* gaseous W(CH3O)2Cp2: ωB97X-D3(BJ) electric dipole moment 3.16 D
* gaseous Pt(NH2)4F2: ωB97X-D3(BJ) (remark: spin-contaminated) electric dipole moment 3.27 D
* isolated neutral Ta–Hg atom pair, for the lowest state found, signed by the polarity of the mercury end: scalar-relativistic r²SCAN electric dipole moment at an internuclear distance of 0.45 Å -1.91 D, electric dipole moment at an internuclear distance of 0.5 Å -2.29 D, electric dipole moment at an internuclear distance of 0.6 Å -3.65 D, electric dipole moment at an internuclear distance of 0.7 Å -6.11 D, electric dipole moment at an internuclear distance of 0.8 Å -0.61 D, electric dipole moment at an internuclear distance of 0.9 Å -0.40 D
* gaseous Ru(NH2)2Cl2(CO)2: ωB97X-D3(BJ) electric dipole moment 5.72 D